First-principles data

We ran AM05+U on a Cu-on-Cd substitution (Cu_Cd) in α-anhydrous cadmium sulfate (1 in 4) and found that its total spin moment m_s of the cell is 1 Bohr magnetons and its highest spin moment of any atom is 0.776 Bohr magnetons.
When a Ge-on-Si substitution (Ge_Si) (next to 5 Si and 5 W) in ordered W0.75Mo0.25Si2 (Pmmm, No. 47) (1 in 16) is calculated with PBE, the energy of substitution is 0.77 eV.
When ZnSiO3 (R32) is calculated with PBEsol, the formation energy from the elements is -2.11 eV/atom. Experimentally, ZnSiO3 (phase not stated) has a formation enthalpy of -1262 kJ/mol.
When InAlO3 (C2/m, No. 12) is calculated with PBE, the cell parameter a is 13.03 Å, the cell length b is 3.194 Å, the c-axis lattice parameter is 5.975 Å, the crystal density is 5.166 g cm⁻³, the average distance from each atom to its closest neighbor is 1.855 Å and the cell angle beta (conventional cell) is 101.2 deg.
When a 2D sheet of 1T-hafnium(IV) selenide (1 layer) is calculated with PBE, the electron affinity is 4.93 eV.
We ran r²SCAN on the rutile-type silicon(IV) oxide (110) surface (14.8 Å film) and found that its γ_surf is 1.43 J/m². In the lab, SiO2 (amorphous) shows a mean surface energy of 0.26 J/m² (siloxane (Si-O-Si) surface).
We ran PBEsol on an As-on-Te substitution (As_Te) in wurtzite magnesium telluride (1 in 18) (remark: doubtful) and found that its total spin moment m_s of the cell is 0.257 Bohr magnetons and its highest spin moment of any atom is 0.054 Bohr magnetons.
When a 2D sheet of alpha-tin(II) oxide (P4/nmm, No. 129) (3 layers) is calculated with r2SCAN+rVV10, the ionization potential is 4.41 eV. In experiments on SnO (P4/nmm), the ionisation energy is 4.65 eV (film, p-type, measured in air, photoelectron spectroscopy in air).